compound  case  method  remark  result
amorphous SiO$_2$ surface with an OH density of 4.1 nm⁻²  reaction O-H* + Hf(OiPr)4 → O-Hf(OiPr)3* + iPrOH (Hf(OiPr)4 = tetraisopropoxohafnium) at a full inhibitor layer of (dimethylamino)trimethylsilane (bound by SiMe3(NMe2) + H* → SiC3H9* + C2H7N; 2.8 per nm²), in-plane cell area 1.45 nm²  r2SCAN+rVV10  one patch of a glass that a learned potential made; the slab has a lower form  Bader charge of the reacting H atom at the transition state 0.64 e; Bader charge of the reacting Hf atom at the transition state 2.66 e
amorphous Al$_2$O$_3$ surface with an OH density of 7.2 nm⁻²  reaction O-H* + MoO2Cl2 → O-MoO2Cl* + HCl at a full inhibitor layer of CF3COOH (bound by CF3COOH + OH* → C2O2F3* + H2O; 3.6 per nm²), in-plane cell area 1.11 nm²  r2SCAN+rVV10  an unconfirmed saddle; one patch of a glass that a learned potential made; the slab has a lower form  Bader charge of the reacting H atom at the transition state 0.45 e; Bader charge of the reacting Mo atom at the transition state 2.58 e; Bader charge of the reacting Cl atom at the transition state -0.45 e
amorphous HfO$_2$ surface with an OH density of 6.7 nm⁻²  reaction O-H* + HfCl4 → O-HfCl3* + HCl at a full inhibitor layer of trimethoxy(phenyl)silane (bound by SiPh(OMe)3 + H* → SiC8H11O2* + CH4O; 2.5 per nm²), less one molecule per cell,, in-plane cell area 1.19 nm²  r2SCAN+rVV10  one patch of a glass that a learned potential made; the reference layer relaxed to a lower form  Bader charge of the reacting H atom at the transition state 0.45 e; Bader charge of the reacting Hf atom at the transition state 2.58 e; Bader charge of the reacting Cl atom at the transition state -0.53 e
amorphous Si$_3$N$_4$ with 4.3 × 10¹⁴ F/cm² and 4.3 × 10¹⁴ NH/cm²  reaction N-H* + SiMe3(NMe2) → N-SiMe3* + HNMe2 (SiMe3(NMe2) = (dimethylamino)trimethylsilane), in-plane cell area 1.16 nm²  r2SCAN+rVV10  one patch of a glass that a learned potential made; the slab has a lower form  Bader charge of the reacting H atom at the transition state 0.48 e; Bader charge of the reacting Si atom at the transition state 2.95 e
Cu2O(100) with 5.6 bridging OH per nm² (a model of copper's native oxide)  reaction C5H7O2* + H2O → Hacac + OH* at a full inhibitor layer of acetylacetone (enol) (bound by Hacac + OH* → C5H7O2* + H2O; 2.8 per nm²), 1.43 nm² cell  r2SCAN+rVV10  the saddle covers only part of the step; the top comes before the co-reactant splits  Bader charge of the reacting H atom at the transition state 0.67 e
hydroxylated ZrO$_2$($\bar{1}$11) in the monoclinic phase, with 4.5 bridging OH/nm²  reaction [C4H8O]H* + Ru(EtCp)2 → [C4H8O]Ru(EtCp)* + EtCpH (Ru(EtCp)2 = bis(ethylcyclopentadienyl)ruthenium) at a full inhibitor layer of butanal (bound by butanal + H* → C4H9O*; 3.0 per nm²), less one molecule per cell,, in-plane cell area 1.33 nm²  r2SCAN+rVV10  an unconfirmed saddle  Bader charge of the reacting H atom at the transition state 0.38 e; Bader charge of the reacting O atom at the transition state -1.13 e; Bader charge of the reacting Ru atom at the transition state 0.79 e; Bader charge of the reacting C atom at the transition state -0.17 e